Simulation summary

Ca<sub>2</sub>ScTaO<sub>6</sub> (calcium scandium tantalum oxide) (I4/m) | r2SCAN (remark: doubtful) | electron effective mass 0.89 m_e
CaMnSiCO<sub>6</sub> (R3) | r2SCAN+rVV10 | electron effective mass 0.65 m_e
BaGe<sub>2</sub>Br<sub>6</sub> (C2/m) | r2SCAN+rVV10 | electron effective mass 0.55 m_e
ordered BaMg<sub>0.5</sub>Cd<sub>0.5</sub>ZnSe<sub>3</sub> (C2/m) | r2SCAN | electron effective mass 0.41 m_e
PbSnSeS (Pmm2) | vdW-DF2 (remark: doubtful: the gap is so narrow that the bands may be inverted) | electron effective mass 0.14 m_e
Sr2AuO2F (R-3m) | PBEsol | electron effective mass 0.71 m_e
SrCaMgTeO<sub>6</sub> (Cm) | r2SCAN+D3(BJ)-ATM | electron effective mass 0.51 m_e
K<sub>2</sub>PdF<sub>3</sub>Cl (Amm2) | HSE06 | electron effective mass 1.59 m_e
IrPTe (P2<sub>1</sub>3) | r2SCAN | electron effective mass 0.67 m_e
BiSb3S2Te4 (R3m) | rVV10 | electron effective mass 0.20 m_e
Cs3At2IBr3Cl3 (Cm) | TASK (remark: doubtful) | electron effective mass 3.29 m_e
NaMgRhH<sub>6</sub> (sodium magnesium rhodium hydride) (F-43m) | AM05 | electron effective mass 0.48 m_e
Li<sub>4</sub>HfS<sub>4</sub> (lithium hafnium sulfide) (I-42m) | PBEsol | electron effective mass 0.69 m_e
Cd5S2SeTe2 (R3m) | r2SCAN+D3(BJ)-ATM | electron effective mass 0.11 m_e
HgIn<sub>2</sub>Te<sub>2</sub>Se<sub>2</sub> (P2) | HSE12 | electron effective mass 0.13 m_e
ordered Cs<sub>1.5</sub>Rb<sub>0.5</sub>S (P-4m2) | r2SCAN | electron effective mass 0.36 m_e
CaAg<sub>2</sub>Se<sub>2</sub> (calcium silver selenide) (I4/mmm) | MS2 | electron effective mass 0.12 m_e
Ag<sub>2</sub>ScGaSSe<sub>3</sub> (P1) | r2SCAN | electron effective mass 0.86 m_e
SnHgTeSe (Cm) | LDA | electron effective mass 0.28 m_e
Cs<sub>2</sub>VMnF<sub>6</sub> (cesium vanadium manganese fluoride) (Fm-3m) | LDA (remark: doubtful) | electron effective mass 1.74 m_e
BaSrBiI (barium strontium bismuth iodide) (R3m) | r2SCAN+SOC | electron effective mass 0.39 m_e
Ca6ZrO8 (Fm-3m) | r2SCAN | electron effective mass 0.73 m_e
NaAsCO (R-3) | r2SCAN | electron effective mass 0.58 m_e
AgHg<sub>2</sub>AlS<sub>4</sub> (silver mercury aluminum sulfide) (I-42m) | OFR2 | electron effective mass 0.11 m_e
SrPbHgO<sub>2</sub>ICl (Cm) | PBEsol | electron effective mass 1.07 m_e
Cd3SSeTe (Cm) | PBEsol | electron effective mass 0.06 m_e
BaLi2SiTe3Se (Cm) | LDA | electron effective mass 0.33 m_e
InAl5N4As2 (R3) | r2SCAN | electron effective mass 0.24 m_e
CaLaZnTaO<sub>6</sub> (Cm) | r2SCAN (remark: doubtful) | electron effective mass 2.47 m_e
SrMgSe<sub>2</sub> (strontium magnesium selenide) (R-3m) | LDA | electron effective mass 0.16 m_e
Sb<sub>3</sub>AlSe<sub>2</sub>S<sub>2</sub>Te<sub>2</sub> (Cm) | LDA (remark: doubtful) | electron effective mass 0.33 m_e
Ba<sub>2</sub>PbF<sub>6</sub> (barium lead fluoride) (Immm) | r2SCAN+SOC | electron effective mass 1.42 m_e